Relaxed structures from a DFT study of B on Si's site at the Si core of the 30° Shockley partial in SiC (F-43m)

They can include metastable forms and reference structures, such as a clean host or a free molecule. Learned potentials proposed many of the starting structures, and made any amorphous part.

The defect in the perfect supercell (BC288Si287, net moment 1 μB), relaxed in r2SCAN:
576
Lattice="16.0065 -15.0911 0 16.0065 15.0911 0 0 0 12.3218" pbc="T T T"
Si 16.004 -15.09 -0.001
C 16.005 -13.204 0
Si 17.784 -12.574 -0.001
C 12.448 -10.692 -0.001
C 17.786 -10.687 -0.001
Si 14.227 -10.062 -0.001
Si 19.566 -10.056 -0.001
C 8.891 -8.176 0
C 14.228 -8.175 -0.001
Si 10.67 -7.546 0
Si 16.007 -7.545 -0.001
C 10.67 -5.659 0
C 16.008 -5.658 -0.001
Si 7.112 -5.03 0
Si 12.449 -5.03 0
C 7.112 -3.143 0
C 12.448 -3.143 0
C 17.784 -3.143 -0.001
Si 3.555 -2.514 0
Si 8.891 -2.514 0
Si 14.226 -2.514 0
C 3.555 -0.627 0
C 8.891 -0.628 0
C 14.226 -0.627 0
C 19.562 -0.628 -0.001
C 30.231 -0.63 0
Si 5.334 0.002 0
Si 10.669 0.002 0
Si 16.005 0.002 0
C 5.334 1.889 0
C 10.669 1.888 0
C 16.004 1.888 0.001
C 21.34 1.886 -0.001
Si 7.112 2.518 -0.001
Si 12.447 2.517 0
Si 17.783 2.517 0.001
Si 28.453 2.511 -0.001
C 7.113 4.405 0
C 12.446 4.404 0.001
C 17.783 4.403 0.001
C 23.12 4.399 0
Si 14.225 5.033 0.002
Si 19.562 5.031 0.001
Si 24.898 5.028 0
C 14.224 6.919 0.003
C 19.561 6.918 0.001
Si 16.003 7.547 0.002
Si 21.34 7.545 0.001
C 16.003 9.434 0.001
C 21.34 9.432 0.001
Si 17.782 10.062 0
C 17.782 11.948 0
C 10.738 9.385 0.121
Si 15.116 -12.576 1.54
C 15.117 -10.689 1.54
C 20.453 -10.687 1.54
Si 11.559 -10.062 1.54
Si 16.896 -10.059 1.539
C 11.56 -8.175 1.54
C 16.898 -8.173 1.539
C 22.233 -8.171 1.539
Si 8.002 -7.546 1.54
Si 13.338 -7.545 1.54
Si 18.678 -7.544 1.538
C 8.002 -5.659 1.54
C 13.339 -5.659 1.54
C 18.682 -5.657 1.535
C 24.01 -5.656 1.537
Si 9.78 -5.03 1.54
Si 15.118 -5.029 1.539
Si 20.466 -5.029 1.531
C 4.444 -3.143 1.54
C 9.78 -3.143 1.54
C 15.116 -3.143 1.54
C 20.453 -3.143 1.537
C 25.786 -3.145 1.537
Si 6.223 -2.514 1.54
Si 11.559 -2.514 1.54
Si 16.895 -2.514 1.539
Si 22.232 -2.515 1.536
Si 27.564 -2.518 1.538
C 0.887 -0.628 1.54
C 6.223 -0.628 1.54
C 11.558 -0.627 1.54
C 16.894 -0.627 1.54
C 22.231 -0.63 1.538
C 27.565 -0.632 1.539
Si 2.666 0.001 1.54
Si 8.001 0.001 1.54
Si 13.337 0.002 1.54
Si 18.673 0.001 1.54
Si 24.013 -0.013 1.532
Si 29.343 -0.001 1.54
C 2.666 1.888 1.54
C 8.001 1.888 1.54
C 13.336 1.889 1.541
C 18.672 1.888 1.541
C 24.011 1.878 1.536
C 29.344 1.886 1.54
Si 4.445 2.517 1.54
Si 9.779 2.517 1.54
Si 15.115 2.517 1.541
Si 20.451 2.515 1.54
Si 25.788 2.51 1.538
C 9.779 4.404 1.54
C 15.114 4.404 1.542
C 20.451 4.402 1.541
C 25.788 4.398 1.539
Si 6.224 5.034 1.54
Si 11.558 5.027 1.543
Si 16.893 5.032 1.542
Si 22.23 5.029 1.54
C 16.893 6.919 1.542
C 22.23 6.916 1.541
Si 8.005 7.549 1.538
Si 13.337 7.546 1.544
Si 18.672 7.547 1.542
C 18.671 9.433 1.541
Si 15.12 10.064 1.543
Si 20.45 10.061 1.541
C 15.114 11.949 1.54
Si 16.893 12.578 1.54
Si 25.776 -5.022 1.55
C 11.562 6.913 1.55
C 13.343 9.432 1.55
C 16.005 -13.204 3.08
Si 17.784 -12.575 3.08
C 12.449 -10.69 3.08
C 17.784 -10.688 3.08
Si 14.228 -10.06 3.08
Si 19.563 -10.059 3.08
C 8.892 -8.175 3.08
C 14.229 -8.174 3.08
C 19.564 -8.173 3.079
Si 10.67 -7.546 3.08
Si 16.008 -7.544 3.079
Si 21.343 -7.544 3.079
C 10.67 -5.659 3.08
C 16.009 -5.658 3.079
C 21.343 -5.658 3.078
Si 7.112 -5.03 3.081
Si 12.449 -5.03 3.08
Si 17.789 -5.029 3.077
Si 23.119 -5.029 3.076
C 7.112 -3.144 3.081
C 12.448 -3.143 3.08
C 17.785 -3.143 3.079
C 23.119 -3.143 3.078
C 28.453 -3.144 3.08
Si 3.555 -2.514 3.081
Si 8.891 -2.514 3.08
Si 14.227 -2.514 3.08
Si 19.563 -2.515 3.078
Si 24.897 -2.514 3.076
C 3.555 -0.628 3.08
C 8.89 -0.628 3.08
C 14.226 -0.627 3.081
C 19.563 -0.628 3.079
C 24.898 -0.63 3.078
C 30.233 -0.628 3.08
Si -0.002 0.001 3.08
Si 5.333 0.001 3.08
Si 10.669 0.001 3.08
Si 16.005 0.002 3.081
Si 21.342 0 3.078
Si 26.677 -0.001 3.079
C 5.334 1.888 3.08
C 10.668 1.888 3.081
C 16.004 1.888 3.082
C 21.341 1.886 3.079
C 26.677 1.885 3.079
Si 7.112 2.517 3.08
Si 12.447 2.516 3.082
Si 17.783 2.517 3.081
Si 23.121 2.511 3.077
Si 28.455 2.515 3.08
C 7.112 4.403 3.08
C 12.447 4.403 3.085
C 17.782 4.403 3.082
C 23.12 4.399 3.079
Si 8.89 5.032 3.08
Si 14.225 5.032 3.084
Si 19.561 5.031 3.081
Si 24.899 5.029 3.079
C 8.891 6.919 3.08
C 14.225 6.919 3.086
C 19.561 6.918 3.082
Si 10.668 7.547 3.086
Si 16.004 7.547 3.084
Si 21.34 7.545 3.081
C 10.671 9.432 3.097
C 16.004 9.433 3.085
C 21.339 9.432 3.081
Si 12.447 10.063 3.086
Si 17.783 10.062 3.083
C 17.782 11.948 3.081
Si 14.226 12.577 3.08
Si 15.116 -12.575 4.62
C 15.117 -10.689 4.62
C 20.452 -10.688 4.62
Si 11.56 -10.061 4.62
Si 16.895 -10.06 4.62
C 11.56 -8.174 4.62
C 16.896 -8.173 4.62
C 22.23 -8.173 4.62
Si 8.002 -7.546 4.621
Si 13.339 -7.545 4.62
Si 18.674 -7.545 4.619
Si 24.008 -7.544 4.62
C 8.002 -5.659 4.621
C 13.339 -5.658 4.62
C 18.674 -5.658 4.619
C 24.007 -5.657 4.619
Si 9.781 -5.03 4.621
Si 15.119 -5.029 4.62
Si 20.452 -5.029 4.618
Si 25.782 -5.026 4.633
C 4.444 -3.144 4.621
C 9.78 -3.143 4.621
C 15.117 -3.143 4.62
C 20.452 -3.143 4.619
C 25.786 -3.142 4.619
Si 6.222 -2.515 4.621
Si 11.559 -2.514 4.621
Si 16.895 -2.514 4.62
Si 22.23 -2.514 4.618
Si 27.565 -2.514 4.62
C 0.887 -0.628 4.621
C 6.222 -0.628 4.621
C 11.558 -0.627 4.621
C 16.895 -0.628 4.62
C 22.23 -0.628 4.619
C 27.565 -0.629 4.62
Si 2.666 0.001 4.621
Si 8.001 0.001 4.621
Si 13.336 0.003 4.622
Si 18.673 0.001 4.62
Si 24.009 0 4.618
Si 29.344 0 4.62
C 2.666 1.887 4.62
C 8.001 1.888 4.621
C 13.336 1.89 4.624
C 18.673 1.887 4.621
C 24.009 1.886 4.619
C 29.344 1.887 4.62
Si 4.444 2.516 4.62
Si 9.779 2.517 4.621
Si 15.115 2.518 4.623
Si 20.452 2.515 4.62
Si 25.788 2.515 4.62
C 9.779 4.404 4.621
C 15.114 4.405 4.625
C 20.451 4.402 4.621
C 25.788 4.401 4.62
Si 6.223 5.032 4.62
Si 11.557 5.034 4.625
Si 16.893 5.032 4.623
Si 22.231 5.028 4.62
C 11.556 6.92 4.628
C 16.892 6.919 4.625
C 22.23 6.915 4.621
Si 13.335 7.548 4.627
Si 18.671 7.546 4.623
C 13.334 9.434 4.628
C 18.67 9.433 4.624
Si 15.113 10.062 4.625
Si 20.45 10.061 4.622
C 15.114 11.948 4.621
Si 16.893 12.577 4.621
C 16.005 -13.204 6.161
Si 17.783 -12.575 6.161
C 12.449 -10.689 6.161
C 17.784 -10.688 6.161
Si 14.228 -10.06 6.161
Si 19.562 -10.059 6.16
C 8.892 -8.175 6.161
C 14.228 -8.174 6.161
C 19.563 -8.173 6.16
Si 10.671 -7.546 6.161
Si 16.007 -7.545 6.161
Si 21.341 -7.544 6.16
C 10.67 -5.659 6.161
C 16.008 -5.658 6.161
C 21.34 -5.658 6.159
Si 7.112 -5.03 6.161
Si 12.449 -5.03 6.161
Si 17.787 -5.029 6.16
Si 23.117 -5.029 6.157
C 7.112 -3.143 6.161
C 12.448 -3.143 6.161
C 17.784 -3.143 6.16
C 23.118 -3.143 6.159
C 28.453 -3.142 6.161
Si 3.554 -2.515 6.161
Si 8.891 -2.514 6.161
Si 14.227 -2.514 6.161
Si 19.562 -2.514 6.159
Si 24.896 -2.512 6.157
C 3.554 -0.628 6.161
C 8.891 -0.627 6.161
C 14.226 -0.627 6.161
C 19.562 -0.628 6.16
C 24.897 -0.628 6.159
C 30.232 -0.628 6.161
Si -0.002 0.001 6.161
Si 5.333 0.001 6.161
Si 10.669 0.002 6.161
Si 16.005 0.001 6.161
Si 21.341 0.001 6.159
Si 26.676 0 6.16
C 5.334 1.887 6.161
C 10.668 1.889 6.162
C 16.005 1.888 6.162
C 21.341 1.887 6.16
C 26.677 1.886 6.16
Si 7.112 2.517 6.161
Si 12.446 2.521 6.165
Si 17.783 2.516 6.161
Si 23.12 2.513 6.161
Si 28.455 2.515 6.161
C 7.112 4.403 6.161
C 12.444 4.41 6.168
C 17.783 4.403 6.162
C 23.12 4.4 6.161
Si 8.89 5.033 6.161
Si 14.224 5.035 6.166
Si 19.562 5.031 6.162
Si 24.899 5.029 6.161
C 8.889 6.919 6.161
C 14.221 6.922 6.169
C 19.561 6.917 6.162
Si 16 7.548 6.166
Si 21.34 7.545 6.161
Si 10.666 7.55 6.171
C 10.666 9.435 6.178
C 15.996 9.434 6.168
C 21.34 9.432 6.162
Si 12.443 10.063 6.171
Si 17.778 10.062 6.165
C 17.781 11.948 6.162
Si 14.225 12.577 6.161
Si 15.116 -12.575 7.701
C 15.117 -10.689 7.701
C 20.452 -10.688 7.701
Si 11.56 -10.062 7.701
Si 16.896 -10.059 7.701
C 11.56 -8.175 7.701
C 16.897 -8.173 7.701
C 22.23 -8.172 7.7
Si 8.002 -7.546 7.701
Si 13.339 -7.545 7.701
Si 18.676 -7.544 7.702
Si 24.007 -7.543 7.7
C 8.002 -5.659 7.701
C 13.339 -5.659 7.701
C 18.678 -5.658 7.702
C 24.005 -5.656 7.695
Si 9.781 -5.03 7.701
Si 15.118 -5.029 7.701
Si 20.458 -5.028 7.701
Si 25.776 -5.022 7.717
C 4.444 -3.143 7.702
C 9.78 -3.143 7.701
C 15.116 -3.143 7.701
C 20.451 -3.143 7.699
C 25.784 -3.141 7.696
Si 6.223 -2.514 7.701
Si 11.559 -2.514 7.701
Si 16.895 -2.514 7.7
Si 22.228 -2.513 7.698
Si 27.564 -2.514 7.7
C 0.886 -0.628 7.702
C 6.223 -0.627 7.701
C 11.558 -0.627 7.701
C 16.894 -0.628 7.701
C 22.229 -0.628 7.7
C 27.564 -0.629 7.7
Si 2.665 0.001 7.701
Si 8.001 0.002 7.701
Si 13.337 0.002 7.701
Si 18.673 0.001 7.7
Si 24.009 -0.006 7.702
Si 29.343 0 7.701
C 2.666 1.887 7.701
C 8.001 1.889 7.702
C 13.336 1.889 7.702
C 18.673 1.887 7.701
C 24.01 1.882 7.703
C 29.344 1.886 7.701
Si 4.444 2.517 7.701
Si 9.78 2.519 7.702
Si 15.115 2.518 7.702
Si 20.451 2.516 7.701
Si 25.788 2.512 7.702
C 9.779 4.406 7.702
C 15.115 4.404 7.704
C 20.451 4.402 7.702
C 25.788 4.399 7.702
Si 6.223 5.033 7.701
Si 11.553 5.045 7.711
Si 16.893 5.032 7.703
Si 22.23 5.029 7.702
C 11.547 6.939 7.721
C 16.892 6.918 7.704
C 22.23 6.916 7.702
Si 18.671 7.546 7.703
Si 13.328 7.553 7.711
C 13.313 9.437 7.721
C 18.671 9.433 7.703
Si 15.101 10.062 7.711
Si 20.45 10.061 7.702
C 15.112 11.948 7.702
Si 16.892 12.576 7.702
Si 16.003 -15.091 9.242
C 16.005 -13.204 9.241
Si 17.784 -12.574 9.241
C 12.448 -10.692 9.242
C 17.786 -10.688 9.241
Si 14.227 -10.061 9.241
Si 19.565 -10.057 9.241
C 8.892 -8.175 9.242
C 14.228 -8.174 9.241
C 19.568 -8.171 9.242
Si 10.67 -7.546 9.242
Si 16.007 -7.545 9.241
Si 21.349 -7.541 9.243
C 10.67 -5.659 9.241
C 16.008 -5.658 9.241
C 21.355 -5.656 9.245
Si 7.112 -5.03 9.242
Si 12.449 -5.03 9.241
Si 17.787 -5.029 9.242
Si 23.136 -5.022 9.239
C 7.112 -3.143 9.241
C 12.448 -3.143 9.241
C 17.784 -3.143 9.241
C 23.116 -3.141 9.236
C 28.453 -3.141 9.238
Si 3.554 -2.514 9.242
Si 8.891 -2.514 9.241
Si 14.227 -2.514 9.241
Si 19.562 -2.514 9.24
Si 24.896 -2.533 9.24
C 3.555 -0.627 9.241
C 8.891 -0.627 9.241
C 14.226 -0.627 9.241
C 19.562 -0.628 9.241
C 24.9 -0.642 9.245
C 30.231 -0.63 9.241
Si 5.333 0.002 9.242
Si 10.669 0.002 9.241
Si 16.005 0.002 9.241
Si 21.34 0.001 9.241
Si 26.676 -0.008 9.243
C 5.334 1.889 9.241
C 10.669 1.889 9.242
C 16.005 1.888 9.242
C 21.34 1.887 9.241
C 26.676 1.881 9.242
Si 7.112 2.519 9.242
Si 12.447 2.519 9.242
Si 17.783 2.516 9.242
Si 23.12 2.512 9.242
Si 28.454 2.512 9.241
C 7.113 4.406 9.241
C 12.447 4.406 9.243
C 17.783 4.403 9.243
C 23.12 4.399 9.242
Si 8.89 5.036 9.242
Si 14.225 5.034 9.244
Si 19.562 5.031 9.242
Si 24.898 5.029 9.242
C 8.889 6.919 9.238
C 14.223 6.92 9.246
C 19.561 6.917 9.242
Si 16.002 7.547 9.244
Si 21.34 7.545 9.242
C 16.002 9.433 9.244
C 21.34 9.432 9.242
Si 17.781 10.062 9.242
C 17.782 11.948 9.242
Si 14.223 12.576 9.242
Si 10.644 7.585 9.267
C 10.589 9.489 9.344
Si 12.404 10.073 9.267
B 25.629 -4.918 10.509
Si 15.113 -12.579 10.781
C 15.116 -10.691 10.781
C 20.458 -10.681 10.781
Si 11.559 -10.063 10.781
Si 16.895 -10.06 10.781
C 11.56 -8.175 10.781
C 16.897 -8.173 10.781
C 22.251 -8.152 10.78
Si 8.002 -7.546 10.782
Si 13.338 -7.546 10.781
Si 18.677 -7.544 10.781
Si 24.041 -7.506 10.772
C 8.002 -5.659 10.782
C 13.339 -5.659 10.781
C 18.679 -5.657 10.781
C 24.136 -5.602 10.763
Si 9.78 -5.03 10.781
Si 15.117 -5.03 10.781
Si 20.46 -5.028 10.781
C 25.776 -3.282 10.763
C 4.444 -3.143 10.782
C 9.78 -3.143 10.781
C 15.116 -3.143 10.781
C 20.452 -3.142 10.78
Si 27.54 -2.558 10.772
Si 6.223 -2.514 10.782
Si 11.559 -2.514 10.781
Si 16.895 -2.514 10.781
Si 22.229 -2.514 10.779
C 27.553 -0.655 10.78
C 0.887 -0.627 10.781
C 6.223 -0.627 10.781
C 11.558 -0.627 10.781
C 16.894 -0.627 10.781
C 22.229 -0.629 10.78
Si 2.666 0.002 10.781
Si 8.001 0.002 10.781
Si 13.337 0.002 10.782
Si 18.672 0.001 10.781
Si 24.01 -0.008 10.781
Si 29.335 -0.013 10.781
C 2.668 1.89 10.781
C 8.001 1.889 10.781
C 13.336 1.889 10.782
C 18.672 1.888 10.782
C 24.009 1.88 10.781
C 29.34 1.878 10.781
Si 4.447 2.521 10.781
Si 9.78 2.518 10.782
Si 15.115 2.517 10.783
Si 20.451 2.516 10.782
Si 25.787 2.511 10.781
C 9.779 4.405 10.781
C 15.115 4.404 10.784
C 20.451 4.402 10.782
C 25.787 4.398 10.781
Si 6.233 5.045 10.781
Si 11.557 5.035 10.781
Si 16.893 5.032 10.783
Si 22.23 5.029 10.782
C 11.555 6.921 10.783
C 16.893 6.918 10.784
C 22.23 6.916 10.782
Si 13.333 7.55 10.785
Si 18.672 7.546 10.783
C 13.333 9.435 10.783
C 18.672 9.433 10.782
Si 15.112 10.063 10.781
Si 20.451 10.061 10.782
C 15.114 11.948 10.781
Si 16.893 12.577 10.782
C 19.57 -8.17 12.32
Si 21.352 -7.538 12.318
C 21.369 -5.654 12.31
Si 17.788 -5.029 12.32
Si 23.162 -5.019 12.295
C 23.117 -3.141 12.318
C 28.452 -3.145 12.32
Si 24.902 -2.558 12.296
Si 19.563 -2.514 12.32
C 24.903 -0.656 12.31
Si 21.341 0 12.32
Si 26.674 -0.012 12.318
C 26.676 1.878 12.32
Si 23.12 2.512 12.321
Si 8.889 5.034 12.32
C 8.892 6.921 12.32
Si 10.666 7.535 12.318
Si 12.458 10.069 12.318
Si 14.223 12.577 12.32
